Simulation summary

Crystal  System  Functional  Remark  Result
H/Si(100)-(2×1) at 1 ML coverage (one H on each dimerized Si)  band of the rock of CH2 bonded to C and N (mixed with the rock of CH3 bonded to C; 3 modes per cell) at the reacting site after the step Si-H* + Hf(NEtMe)4 → Si-Hf(NEtMe)3* + HNEtMe, 1.2 nm² per periodic cell  r2SCAN+rVV10  not checked against measurements; the product may have lower forms  IR intensity per cell with the field normal to the surface 0.2 km/mol
(101)-oriented alpha-cristobalite SiO$_{2}$ with 4.9 Q3 Si-OH surface sites per nm²  band of the umbrella of CH3 bonded to Si (3 modes per cell) at the reacting site before the step O-SiMe3* + SiH2(NEt2)2 → O-SiH2(NEt2)* + SiMe3(NEt2) (earlier: SiMe3(NMe2) binds at O-H and loses NMe2 as HNMe2), 1.6 nm² per periodic cell  GGA-PBEsol  not checked against measurements  IR intensity per cell with the field normal to the surface 21 km/mol
amorphous InGaZnO4 with 6.9 OH per nm²  band of the Ga-O stretch of O bonded to Ga and Si (one mode per cell) at the reacting site after the step O-SiH2(NEt2)* + H2O → O-SiH2(OH)* + HNEt2 (earlier: SiH2(NEt2)2 binds at O-H and loses NEt2 as HNEt2), 1.2 nm² cell  GGA-PBEsol  not checked against measurements; one small patch, and a learned potential made the glass; the product may have lower forms  IR intensity per cell with the field normal to the surface 3.0 km/mol
β-Si$_{3}$N$_{4}$(0001) with 6.0 NH$_{2}$/nm² and 6.0 NH/nm²  band of the wag of NH2 bonded to Hf and Si (mixed with the Si-N stretch of NH2 bonded to Hf and Si; the 2nd highest in wavenumber of 3 such; one mode per cell) at the reacting site after the step N-HfCl3* + N2H4 → N-HfCl2(NHNH2)* + HCl (earlier: HfCl4 binds at N-H and loses Cl as HCl), 1.5 nm² per periodic cell  rev-vdW-DF2  not checked against measurements; the product may have lower forms  IR intensity per cell with the field normal to the surface 59 km/mol
Ge(111) slab with a single H atom adsorbed on every top-layer atom  band of the symmetric C-H stretch of CH3 bonded to Si (3 modes per cell) at the reacting site after the step Ge-H* + SiMe3(NMe2) → Ge-SiMe3* + HNMe2, 1.2 nm² per periodic cell  rev-vdW-DF2  not checked against measurements; the product may have lower forms  IR intensity per cell with the field normal to the surface 11 km/mol
Mo(110), with half a layer of O in threefold hollows (2×1)  band of the rock of CH3 bonded to Si (mixed with the antisymmetric Si-C stretch of CH3 bonded to Si; the 3rd highest in wavenumber of 3 such; 3 modes per cell) at the reacting site after the step SiMe3(NMe2) → SiMe3* + NMe2*, 1.1 nm² cell  rev-vdW-DF2  not checked against measurements; the product may have lower forms  IR intensity per cell with the field normal to the surface 0.2 km/mol
hydroxylated monoclinic HfO$_{2}$($\bar{1}$11) slab carrying 2.3 bridging and 2.3 terminal OH groups per square nanometer  band of the Hf-O stretch of O bonded to two Hf and Ru (the lower in wavenumber of 2 such; one mode per cell) at the reacting site after the step O-H* + RuCp2 → O-Ru(C5H5)* + CpH, 1.3 nm² per periodic cell  GGA-PBEsol  not checked against measurements; the product may have lower forms; less sure, as it couples to atoms that were held; rough, from few k-points  sum of the two in-plane components of the infrared intensity per cell 120 km/mol